DFT results

At the DFT (r2SCAN) level, a vacant O site near the interface of orthorhombic-phase Hf0.5Zr0.5O2(100) on amorphous Al2O3 (1.3 Å into the amorphous Al2O3 from interface 1, total charge 0, reaction: the O vacancy + H2 → 2 H on its cations) (remark: one path at one site in one model; the H2 is bound to the site; the reactants have a lower arrangement; only H's modes are counted, with one too many at the saddle; not checked against measurements) shows a zero-point energy contribution to the forward reaction barrier for hydrogen (¹H) of -0.062 eV, a change in forward barrier height due to zero-point energy, deuterated of -0.044 eV, a zero-point shift of the backward barrier, protium of 0.004 eV, a zero-point contribution to the barrier of the back reaction with deuterium of 0.003 eV, a ZPE correction to the reaction energy (H) of -0.065 eV and a zero-point energy correction to the reaction energy, with deuterium of -0.046 eV. According to DFT (r2SCAN), an O vacancy near the interface of HfO2/SiO2 on Si(001) (model 2) (2.6 Å into the amorphous SiO2 from interface 1, the upper (001) face of Si against SiO2, total charge 0, reaction: Si-Si + H2O → Si-OH + H-Si) (remark: one path at one site in one model; may include a change elsewhere in the stack; only H's modes are counted, with one too many at the saddle; not checked against measurements) has a zero-point energy contribution to the forward reaction barrier for hydrogen (¹H) of -0.005 eV, a change in forward barrier height due to zero-point energy, deuterated of -0.004 eV, a zero-point shift of the backward barrier, protium of 0.055 eV, a zero-point contribution to the barrier of the back reaction with deuterium of 0.039 eV, a ZPE correction to the reaction energy (H) of -0.060 eV and a zero-point energy correction to the reaction energy, with deuterium of -0.043 eV. At the DFT (r2SCAN) level, an N dangling bond (backed by two Ga and one Al) near the interface of Al2O3 on Al0.25Ga0.75N(0001) (1.1 Å into the Al0.25Ga0.75N from interface 2, the N face, (000-1), of Al0.25Ga0.75N against Al2O3, total charge 0, reaction: N-H → bare N + H on a nearby anion) (remark: one path at one site in one model; the end is hardly a minimum; only H's modes are counted, with one too many at the saddle; not checked against measurements) shows a zero-point energy contribution to the forward reaction barrier for hydrogen (¹H) of -0.142 eV, a change in forward barrier height due to zero-point energy, deuterated of -0.101 eV, a zero-point shift of the backward barrier, protium of -0.113 eV, a zero-point contribution to the barrier of the back reaction with deuterium of -0.080 eV, a ZPE correction to the reaction energy (H) of -0.029 eV and a zero-point energy correction to the reaction energy, with deuterium of -0.020 eV.